DFT results

At the r2SCAN level, Au3AgLa4 in Pm shows a nearest neighbours (Ag–Au) of 3.01 Å, a nearest neighbours (Au–Au) of 3.12 Å and a nearest neighbours (La–Au) of 3.12 Å. According to r2SCAN, KAsP2O8 in R-3 has a nearest neighbours (P–O) of 1.48 Å, a nearest neighbours (As–O) of 1.81 Å and a nearest neighbours (K–O) of 2.89 Å. At the r2SCAN level, SnZn2Rh4Ni in P4/mmm shows a nearest neighbours (Ni–Rh) of 2.59 Å, a nearest neighbours (Rh–Zn) of 2.59 Å and a nearest neighbours (Rh–Sn) of 2.66 Å. According to r2SCAN, FrCuS2O8 in P-1 has a nearest neighbours (S–O) of 1.45 Å, a nearest neighbours (Cu–O) of 1.84 Å and a nearest neighbours (Fr–O) of 3.21 Å. At the r2SCAN level, Al3Pt2Ca2 in C2/m shows a nearest neighbours (Pt–Al) of 2.53 Å and a nearest neighbours (Ca–Pt) of 2.96 Å. According to r2SCAN, Ga3Ag4MgBa2 in P-4m2 has a nearest neighbours (Ag–Ga) of 2.67 Å, a nearest neighbours (Mg–Ag) of 2.77 Å and a nearest neighbours (Ba–Ag) of 3.55 Å. According to r2SCAN, CuRh5Y2Si2 in P4/mbm has a nearest neighbours (Rh–Si) of 2.39 Å, a nearest neighbours (Rh–Cu) of 2.72 Å and a nearest neighbours (Y–Si) of 2.73 Å. According to r2SCAN, GaRu4V3 in Pmmm has a nearest neighbours (V–Ru) of 2.56 Å and a nearest neighbours (Ru–Ga) of 2.59 Å. At the r2SCAN level, PdAg3F8 in C222 shows a nearest neighbours (Pd–F) of 1.92 Å and a nearest neighbours (Ag–F) of 2.11 Å. According to r2SCAN, HfNb2Ga4 in I4/mmm has a nearest neighbours (Ga–Ga) of 2.57 Å, a nearest neighbours (Nb–Ga) of 2.74 Å and a nearest neighbours (Hf–Ga) of 2.81 Å. At the r2SCAN level, BaPt2Sn in Pmmn shows a nearest neighbours (Pt–Sn) of 2.71 Å and a nearest neighbours (Ba–Pt) of 3.28 Å. According to r2SCAN+rVV10, BiInY in I4/mmm has a nearest neighbours (Y–Bi) of 3.19 Å and a nearest neighbours (Y–In) of 3.21 Å. At the r2SCAN level, Al3NiY3 in C2/m shows a nearest neighbours (Ni–Al) of 2.40 Å, a nearest neighbours (Al–Al) of 2.70 Å, a nearest neighbours (Y–Ni) of 2.90 Å and a nearest neighbours (Y–Al) of 3.05 Å. At the r2SCAN level, Ga4InAu3Sr2 in P-4m2 shows a nearest neighbours (Au–Ga) of 2.55 Å, a nearest neighbours (In–Ga) of 2.74 Å and a nearest neighbours (Sr–Ga) of 3.38 Å. At the r2SCAN level, Ba4Ni3C5 in C2/m shows a nearest neighbours (C–C) of 1.29 Å, a nearest neighbours (Ni–C) of 1.81 Å and a nearest neighbours (Ba–C) of 2.85 Å. According to r2SCAN+rVV10, Ba2TaSe2S2 in I4/mmm has a nearest neighbours (Ta–S) of 2.40 Å, a nearest neighbours (Ta–Se) of 2.68 Å and a nearest neighbours (Ba–Se) of 3.23 Å.